First-principles data

We ran r²SCAN, for the best-conducting or the mean polarisation on InZr2Te4 (C2/m, No. 12) and found that its lowest plasmon energy (best-conducting or mean polarization) is 0.73 eV. We ran r²SCAN on Y6GaSi2 (P-62m, No. 189) and found that its formation enthalpy is -0.6 eV/atom. When the (201) face of Ba2MgGe2O7 (P-42_1m, No. 113) is calculated with r²SCAN, the surface energy is 1.0 J/m². We ran AMSET (on r²SCAN's bands) on magnesium orthotellurate (Mg3TeO6) (R-3, No. 148) (wavelength: 213, thickness: 1200, diameter: 40, bias: 3, gap: HSE06, bands: semilocal, electron mobility: 36) (remark: with an input set by hand) and found that its mobility μp of holes in the photodiode material is 3.8 cm²/(V s). We ran r²SCAN on TmSc2Bi (Cmcm, No. 63) (remark: 4f levels left out) and found that its calculated bandgap energy is 0.0 eV. We ran r²SCAN+U on lithium iron phosphate (LiFePO4) (Pnma, No. 62) and found that its modulus of elasticity in shear is 51 GPa and its Young modulus is 131 GPa. We ran r²SCAN on ZnTi6N4 (P6_3/mmc, No. 194) (remark: the magnetic order is undecided) and found that its net spin moment is 0.0 μ_B/atom. When CoTi3Se6 (R-3) is calculated with r²SCAN, the CIE 1976 a,b chroma is 3, the CIE L* is 66, the a* value is 1, the b* value is 3, the lowest principal plasma energy is 0.97 eV and the principal plasma energy ratio ħω_p,mid/ħω_p,max is 0.95.